Computed values

Crystal & Symmetry & System & Theory & Remark & Result \\
\hline
monoclinic HfO2 & P21/c & Ag on Hf's site, charge +1, atom: O with 3 Hf at 2.06 to 2.12 Å, 2.8 Å from the defect & r2SCAN meta-GGA & - & net Bader charge on O in the ground state -1.29 e; Bader charge difference Δq of O (defective minus pristine crystal) 0.06 e \\
amorphous oxide with a metal composition of In:Ga:Zn = 2:3:1 & - & O atom (bonded to 3 Ga; 3.82 Å from the defect) at an O vacancy (charge +2; the missing O was bonded to 1 In, 1 Ga and 1 Zn; nearest metals Zn at 2.3 Å, In at 2.4 Å, Ga at 2.6 Å, In at 3.0 Å and In at 3.2 Å) & HSE06 on r2SCAN geometries & such values missed their lab check; a learned potential made the glass; includes a lasting rearrangement of the glass & nuclear quadrupole coupling constant C_Q of ¹⁷O 5.14 MHz \\